Within r2SCAN+D3(BJ), C$_{2}$N$_{2}$Se (Pbca, no. 61) (remark: doubtful: the result may have an error that comes from the set-up or the analysis) is found to have an electron effective mass of 1.40 m_e. C$_{12}$H$_{12}$CrO$_{6}$ (R3, no. 146) (at 0.5 GPa) was studied in r2SCAN+rVV10 (remark: doubtful: the result may have an error that comes from the set-up or the analysis), where its electron effective mass equals 6.37 m_e. AlB$_{4}$N$_{5}$ (I$\bar{4}$m2, no. 119) (-1% isotropic strain within the (100) plane) was studied in HSE06+BSE, where its electron–hole binding energy of the lowest direct excitonic state equals 0.378 eV and its BSE refractive index at 589 nm equals 2.145. Within r2SCAN meta-GGA, Zr$_{2}$GaB (R$\bar{3}$m, no. 166) (-1% isotropic strain within the (11$\bar{2}$0) plane) is found to have an atomic volume of 17 A^3/atom. MnSnCl$_{6}$ (P312, no. 149) was studied in r2SCAN meta-GGA (remark: not the ground state), where its magnetization M equals 0.6 μB per atom. RbNiO$_{6}$I (P312, no. 149) was studied in r2SCAN meta-GGA, where its lowest optical phonon frequency at Γ (imaginary shown as negative) equals 71.00 cm⁻¹. Within HSE06 hybrid DFT, chalcopyrite copper aluminum diselenide (-1.5% isotropic strain within the (100) plane) is found to have a cell length c of 10.87 Å, a ρ$_{calc}$ of 4.780 g/cm³, a mean nearest-neighbour distance of 2.401 Å, a shortest Al nearest-neighbour distance of 2.389 Å, a first-shell Al bond distance (max.) of 2.391 Å and a (100) out-of-plane strain of 1.727 %. In experiments on unstrained CuAlSe2 (chalcopyrite, I-42d), a = 5.602, c = 10.95 Å and the density is 4.7 g/cm³. C$_{7}$H$_{9}$NO$_{2}$S (P1, no. 1) was studied in rVV10 (remark: doubtful: the cell isn't fully relaxed), where its formation energy from the elements equals -0.3 eV per atom. Ni$_{4}$Rh (I4/m, no. 87) was studied in optPBE-vdW, where its theoretical band-gap energy equals 0.0 eV. Within HSE06+D3, C$_{2}$H$_{4}$O$_{2}$SSe (Pc, no. 7) is found to have a theoretical band-gap energy of 4.4 eV. CdGe2 (R-3m) (on the lattice of MgGe2) was studied in GGA-PBEsol, where its B$_{0}$ equals 76 GPa. Within GGA-PBEsol, MoPtCo$_{6}$ (P4/mmm, no. 123) (remark: doubtful) is found to have a magnetization M of 0.8 μB per atom. Cs2NiH4 (I4/mmm) was studied in r2SCAN meta-GGA (remark: doubtful: it includes the strain energy of another functional's geometry), where its formation energy from the elements equals -0.3 eV per atom. Within SCAN+rVV10, BaSrNiSbO6 (F-43m) is found to have an electronic DOS in a window of about ±0.2 eV centered on the Fermi energy of 0.160 states/eV per atom. cobalt carbodiimide (P6$_{3}$/mmc, no. 194) was studied in CHGNet 0.3.0 (machine-learned potential), where its atomic volume equals 10 A^3/atom. Within GGA-PBEsol, AlMn (P4/mmm, no. 123) (-1.2% isotropic strain within the (001) plane) (remark: not the ground state) is found to have an atomic volume of 12 A^3/atom.